Calculated properties

crystal  symmetry  functional  remark  heat of formation [eV per atom]
La3Pd4Cu4  Immm  optB88-vdW  doubtful: it includes the strain energy of another functional's geometry  -0.5
Ca2HfZrSb4  P2/m  r2SCAN  -  -0.9
Ca2HgO2I2  C2/m  LDA  -  -2.2
MgScInSiO6  R3  r2SCAN  -  -2.9
CsYMnCl6  P-31m  BEEF-vdW  doubtful: it includes the strain energy of another functional's geometry  -2.0
La2Y4Li5Ag  I4/mmm  SevenNet-l3i5 (machine-learned potential)  -  0.1
InGaSbAs  Pmm2  r2SCAN+D4  doubtful: it includes the strain energy of another functional's geometry  -0.3
Ba2Pd3SiZn4  C222  LDA  doubtful: it includes the strain energy of another functional's geometry  -0.4
Fe2PtB2  P4/mbm  SevenNet-0 (machine-learned potential)  doubtful: it relaxed to a cell whose proportions differ from the given one's by over 8%  -0.2
TiBiO3  Pm-3m  r2SCAN  -  -2.1
MgLa2O4  Cmce  SCAN  -  -3.6
TiPt3S3Se5  P3m1  rVV10  -  -0.6
Sr2Al2O5  P4/mmm  LDA  doubtful: it includes the strain energy of another functional's geometry  -3.3
Pb4Sn4Se2Te3S3  Pm  PBEsol  -  -0.4
MgTa2S4  Pnnm  SCAN  doubtful: it includes the strain energy of another functional's geometry  -1.4
Cs2MnF4  I4/mmm  WC  doubtful: it includes the strain energy of another functional's geometry  -2.5